{"compound": "Pca21-phase HfO2 containing Ce on 12.5% of the cation sites, the dopants grouped on adjacent sites", "system": "uniform P → −P switching, polar ↔ spacer layer conversion, unstressed Hf28Ce4O64 cell", "method": "HSE06 on r²SCAN+rVV10 geometries", "remark": "not checked against measurements; may be too low, as this method's own top may lie elsewhere; another path to the same state is lower", "activation barrier for ferroelectric switching [meV per formula unit]": 36.0}
{"compound": "polar orthorhombic (Pca21) HfO2 with Sr on 3.12% of the cation sites and compensating vacancies on 1.56% of the O sites", "system": "(001) film at +1% biaxial strain, one quasi-random Hf31SrO63 cell, uniform polarization reversal with the polar and spacer layers swapping roles", "method": "HSE06 on r²SCAN+rVV10 geometries", "remark": "not checked against measurements; may be too low, as this method's own top may lie elsewhere", "activation barrier for ferroelectric switching [meV per formula unit]": 23.4}
{"compound": "La-doped wurtzite Al0.67Sc0.33N with La on 8.33% of cation sites", "system": "film orientation (0001), -3% biaxial strain, single quasi-random Al28Sc16La4N48 supercell, lowest unconstrained path located for switching 48 formula units", "method": "DFT (PBEsol)", "remark": "not checked against measurements", "activation barrier for ferroelectric switching [meV per formula unit]": 53.2}
{"compound": "polar Pca2₁ phase of Hf0.5Zr0.5O2 with 6.25 cat.% Ti", "system": "(001) film, +1% biaxial strain, Hf15Zr15Ti2O64 SQS cell, homogeneous polarization switching via Pbcm with O crossing the cation planes", "method": "DFT (PBEsol)", "remark": "not checked against measurements", "activation barrier for ferroelectric switching [meV per formula unit]": 145.8, "E_reversed − E_initial (dopants fixed in place) [meV per formula unit]": 0.4, "spontaneous polarization Ps (half the switched charge along c) [μC cm⁻²]": 70.5}